Within r2SCAN meta-GGA, LuMoO4 in #2 is found to have a density of 7.13 g/cm³, an energy above competing phases of 66 meV/atom and a cohesive energy of 6.39 eV/atom.

Within r2SCAN meta-GGA, spinel MnCr2S4 is found to have a density of 3.70 g/cm³, an energy above competing phases of -26 meV/atom and a cohesive energy of 4.25 eV/atom.

Within r2SCAN meta-GGA, Hf2ZrN in #65 is found to have a density of 10.88 g/cm³, an energy above competing phases of 6 meV/atom, a cohesive energy of 6.88 eV/atom and a states at Fermi level of 0.40 per eV per atom.

Cd4Ta2O9 in #165 was studied in r2SCAN meta-GGA, where its density equals 8.13 g/cm³, its energy above competing phases equals 8 meV/atom and its cohesive energy equals 5.21 eV/atom.